Calculated properties

crystal  symmetry  system  method  result
MgCoB4  Cmmm  -  DFT (r2SCAN)  D<sub>calc</sub> 4.17 g/cc; decomposition energy (negative if stable) 8 meV per atom; E<sub>coh</sub> 5.42 eV/atom; DOS(E<sub>F</sub>) 0.13 per eV per atom
TaTl<sub>3</sub>Se<sub>4</sub>  I-43m, cubic  -  r2SCAN+rVV10  D<sub>calc</sub> 7.55 g/cc; E<sub>coh</sub> 3.95 eV/atom
Al2GeO5  I41/amd  -  hybrid DFT (HSE06)  average volume per atom 10.7 Å³ per atom
SnLi<sub>2</sub>Se<sub>2</sub>Cl<sub>2</sub>  R-3m, rhombohedral  gap: HSE06  r2SCAN with the gap of HSE06, with independent particles  thickness for OD 3 at 193 nm 82 nm; optical constant n of the film at a wavelength of 193 nm 2.03; 193 nm k value of the film 1.28
Al<sub>2</sub>ZnSiN<sub>4</sub>  I-42m, tetragonal  temperature: 300, grain: 20  Boltzmann equation in r2SCAN  mean κ<sub>lat</sub> at T = 300 K obtained by solving the phonon Boltzmann equation with r2SCAN force constants 70.57 W m-1 K-1; smallest eigenvalue of the κ<sub>L</sub> tensor at 300 K (r2SCAN-BTE) 69.64 W m-1 K-1; ratio of maximum to minimum directional lattice thermal conductivity at 300 K from the Boltzmann transport equation with the r2SCAN functional 1.04; mean phonon Γ/ω at 300 K (r2SCAN BTE) 0.41 %; proportion of κ<sub>L</sub> due to wave-like phonon tunnelling at 300 K (Boltzmann equation, r2SCAN) 0.24 %; average lattice thermal conductivity at 300 K for a grain size of 20 nm (r2SCAN) 11.3 W m-1 K-1
PtB(11-20) slab  P-3m1, trigonal  -  DFT (r2SCAN)  γ<sub>surf</sub> 1.91 J/m²
InNbRb<sub>4</sub>P<sub>4</sub>  I222, orthorhombic  temperature: 300  DFT (r2SCAN)  max. principal κ<sub>L</sub> (300 K, BTE, r2SCAN) 1.87 W m-1 K-1; direction-averaged phonon thermal conductivity of the isotopically pure crystal at 300 K from the Boltzmann transport equation with r2SCAN 1.04 W m-1 K-1; fractional four-phonon contribution to the inverse lifetime of heat-carrying phonons at 300 K from Boltzmann transport theory at the r2SCAN level 11.0 %; phonon MFP at 50% of cumulative κ<sub>L</sub> at 300 K from the Boltzmann transport equation with r2SCAN 15.3 nm; lattice contribution to the thermal conductivity along a at 300 K (Boltzmann transport, r2SCAN functional) 0.76 W m-1 K-1; BTE-calculated b-direction phonon thermal conductivity κ<sub>ph</sub> at 300 K in r2SCAN 0.49 W m-1 K-1
GaScHo(2 0 1) slab  Pnma, orthorhombic  -  DFT (r2SCAN)  γ<sub>surf</sub> 1.31 J/m²
Cs2Hf6O13  C2/m  (100) surface  DFT (r2SCAN)  E<sub>vac</sub> − E<sub>VBM</sub> 4.98 eV
ScHfAu4  P4/mmm  (111) surface  DFT (r2SCAN)  γ<sub>surf</sub> 1.47 J/m²
ordered Mg<sub>0.25</sub>Cd<sub>0.75</sub>Au  Im-3m, cubic  start: r²SCAN  G₀W₀@r2SCAN  τ<sub>e</sub> at 2 eV (G₀W₀) 16.6 fs; inelastic mean free path (IMFP) of 2 eV electrons from G₀W₀ 21.8 nm; τ<sub>h</sub> at 2 eV (G₀W₀) 14.5 fs; hot-hole inelastic mean free path λ<sub>h</sub> at 2 eV from one-shot GW 16.7 nm; inelastic mean free path (IMFP) of 5 eV electrons from G₀W₀ 4.5 nm
TlSbTe2  R-3m  -  DFT (r2SCAN)  magnetic moment 0.00 μB/atom